{"formula": "PdCo₂", "sg": "I4/mmm", "xc": "r2SCAN + SOC", "magnetic anisotropy constant [MJ/m³]": 1.12, "magnetic anisotropy energy [meV per magnetic atom]": 0.13, "magnetic anisotropy field [T]": 2.2, "magnetic hardness parameter": 0.91, "bound on the energy product [kJ/m³]": 337}
{"formula": "Pt₃Ni", "sg": "Cmmm", "xc": "r2SCAN + SOC", "magnetic anisotropy constant [MJ/m³]": 1.23, "magnetic anisotropy energy [meV per magnetic atom]": 0.44, "magnetic anisotropy field [T]": 9.2, "magnetic hardness parameter": 3.69, "bound on the energy product [kJ/m³]": 23}
{"formula": "MnHg₃S₂F₆", "sg": "P3̄m1", "xc": "r2SCAN + SOC", "magnetic anisotropy constant [MJ/m³]": 0.0078, "magnetic anisotropy energy [meV per magnetic atom]": 0.010}
{"formula": "FeCo₂Ge", "sg": "P4/mmm", "xc": "r2SCAN + SOC", "magnetic anisotropy constant [MJ/m³]": -0.70}
{"formula": "AlCrCo₂", "sg": "P4/mmm", "xc": "r2SCAN + SOC", "magnetic anisotropy constant [MJ/m³]": 0.43, "magnetic anisotropy energy [meV per magnetic atom]": 0.041, "magnetic anisotropy field [T]": 1.3, "magnetic hardness parameter": 0.90, "bound on the energy product [kJ/m³]": 133}
{"formula": "FeRhGe", "sg": "P4/nmm", "xc": "r2SCAN + SOC", "magnetic anisotropy constant [MJ/m³]": -0.20, "magnetic anisotropy energy [meV per magnetic atom]": -0.052}
{"formula": "Mn₅Ti₄Zr", "sg": "P4/mmm", "xc": "r2SCAN + SOC", "magnetic anisotropy constant [MJ/m³]": 0.046, "magnetic anisotropy energy [meV per magnetic atom]": 0.0087, "magnetic anisotropy field [T]": 0.21, "magnetic hardness parameter": 0.43, "bound on the energy product [kJ/m³]": 58}
{"formula": "Mn2Si", "sg": "Immm", "xc": "r2SCAN + SOC", "magnetic anisotropy constant [MJ/m³]": 0.12, "magnetic anisotropy energy [meV per magnetic atom]": 0.014}